TaRu, (010) surface slab, ca. 10 Å thick, outermost ruthenium exchanged for copper | WC | D(E) averaged from about 0.2 eV below to about 0.2 eV above EF 0.849 states/eV per atom
Co4NiAl5 [P4/mmm], (110) surface, 8.0 Å film | GGA-PBEsol | D(E) averaged from about 0.2 eV below to about 0.2 eV above EF 0.659 states/eV per atom